Calculated properties

Crystal, System, Theory, Remark, "Solute binding energy relative to a substitutional site in bulk RuAl, negative if bound [eV]"
"RuAl (CsCl prototype), Σ3 (112)[11̄0] symmetric tilt grain boundary, Si on Ru site", "most compressed Ru substitutional site, solute coverage 1/0.87 nm⁻²", r2SCAN, not checked against measurements; the host has moments that may be an artifact, 0.49